First-principles data

Crystal & Case & Functional & Remark & Result \\
\hline
unsupported 6-cation-layer HfO$_2$ (001) slab cleaved from the monoclinic P21/c phase & with 2 × (O added as a peroxide) on each face per 26 Å² cell & one-shot HSE06 on r2SCAN+rVV10 orbitals and geometries & not checked against measurements; the k-mesh can miss a band edge & depth of the bulk conduction band minimum below the mean vacuum level of the two faces 3.88 eV \\
polar o-phase (Pca21) Hf$_{0.5}$Zr$_{0.5}$O$_2$ (111) film with 5 layers of metal ions and vacuum on both sides & polar axis c, Hf and Zr in alternate planes, 1×2 cell, with 1 × (F⁻ added on the positive face and O replaced by F on the negative face) per 91 Å² cell & one-shot HSE06 on r2SCAN+rVV10 orbitals and geometries & not checked against measurements; the k-mesh can miss a band edge & EA (bulk band edge, positive polar face) 2.14 eV; electron affinity from the bulk CBM at the negative polar surface 2.71 eV \\
free-standing ZrO$_2$ slab (parent phase: tetragonal P42/nmc, orientation: (101), cation layers: 3) & indexed on a 3.6 × 3.6 × 5.2 Å cell, bare & r2SCAN+rVV10 & not checked against measurements; the k-mesh can miss a band edge & depth of the bulk conduction band minimum below the mean vacuum level of the two faces 3.01 eV \\
a free-standing (112) film of 6 cation layers cut from anatase (I41/amd) TiO2 & with 1 HF taken up on each face per 29 Å² cell & r2SCAN+rVV10 & not checked against measurements; sensitive to the arrangement of H; the k-mesh can miss a band edge & depth of the bulk conduction band minimum below the mean vacuum level of the two faces 5.75 eV \\